First-principles data

r²SCAN run on PtBiCa2O6 [P2_1/c, #14] finished: product of resistivity and electron mean free path along the least favourable axis = 492 ×10⁻¹⁶ Ω m², spin polarization of the current = -7 %
r²SCAN run on Al5PtMg [P4/mmm, #123] finished: product of resistivity and electron mean free path along the least favourable axis = 14.0 ×10⁻¹⁶ Ω m²
r²SCAN run on Ag2Rh3Ca8 [Cmmm, #65] finished: product of resistivity and electron mean free path along the least favourable axis = 49.0 ×10⁻¹⁶ Ω m²
r²SCAN run on InBi2O6 [P321, #150] finished: product of resistivity and electron mean free path along the least favourable axis = 54.0 ×10⁻¹⁶ Ω m²
r2SCAN+rVV10 run on Ag2AlSnSe4 [I-4] finished: product of resistivity and electron mean free path along the least favourable axis = 116 ×10⁻¹⁶ Ω m², spin polarization of the current = -29 %
r²SCAN run on CrSrN3 [P2_1/m, #11] finished: product of resistivity and electron mean free path along the least favourable axis = 180 ×10⁻¹⁶ Ω m², spin polarization of the current = 99 %
r²SCAN run on LaMg11Ag [C2/m] finished: product of resistivity and electron mean free path along the least favourable axis = 28.5 ×10⁻¹⁶ Ω m²
r2SCAN+rVV10 run on BiAg2SbTe4 [P2/m, #10] finished: product of resistivity and electron mean free path along the least favourable axis = 96.9 ×10⁻¹⁶ Ω m²
r²SCAN run on Pd4Sr2Si3 [Cmce, #64] finished: product of resistivity and electron mean free path along the least favourable axis = 21.5 ×10⁻¹⁶ Ω m²
r²SCAN run on Pd4RuTi5 [P4/mmm, #123] finished: product of resistivity and electron mean free path along the least favourable axis = 44.3 ×10⁻¹⁶ Ω m², spin polarization of the current = 4 %
r²SCAN run on PdRhLaAs2 [P4/nmm, #129] finished: product of resistivity and electron mean free path along the least favourable axis = 44.6 ×10⁻¹⁶ Ω m²
r²SCAN run on Ca2AgGa [Amm2] finished: product of resistivity and electron mean free path along the least favourable axis = 20.1 ×10⁻¹⁶ Ω m²
r²SCAN run on In4PtRhY2 [Amm2, #38] finished: product of resistivity and electron mean free path along the least favourable axis = 17.3 ×10⁻¹⁶ Ω m²
r²SCAN run on PtNi3La2As4 [P-4m2, #115] finished: product of resistivity and electron mean free path along the least favourable axis = 35.2 ×10⁻¹⁶ Ω m²
r²SCAN run on ZrTi3N4 [Cmmm] finished: product of resistivity and electron mean free path along the least favourable axis = 7.17 ×10⁻¹⁶ Ω m²
r²SCAN run on ZrAm6O12 [R-3, #148] finished: product of resistivity and electron mean free path along the least favourable axis = 90.3 ×10⁻¹⁶ Ω m², spin polarization of the current = 100 %